MnAl2TiO6 (R3) by r2SCAN+U → V/N 9.6 Å^3/atom
FHS (I4̄) by r2SCAN+D4 → V/N 14.6 Å^3/atom
Ca₄O₅Sr (R3̄m) by an optimally tuned hybrid (PBE-based, with a spin-orbit correction) → calculated smallest vertical gap minus fundamental gap at the optimally tuned hybrid level 0.36 eV
LiBeBO3 (P-1) by an optimally tuned hybrid (PBE-based) → calculated smallest vertical gap minus fundamental gap at the optimally tuned hybrid level 0.16 eV, SR exact-exchange weight from optimal tuning 37.9 %, spatial spread of the Wannier orbital on which the hybrid functional is tuned 0.86 Å²
Cr₂F₃Fe₂O₅ (Amm2) by r2SCAN+U → E_form -2.17 eV atom⁻¹
CaMnSb₂ (Pnma) by r2SCAN+rVV10 → E_form -0.70 eV atom⁻¹
Gd₃Pt₄Se (P4/mmm) by r2SCAN meta-GGA → V/N 21.3 Å^3/atom
CuFeO(OH)2F (Cc) by a study of an altermagnet's splitting in HSE06 (with r2SCAN's k-mesh correction) (remark: from a coarse k-mesh) → average altermagnetic spin splitting (HSE06) 0.064 eV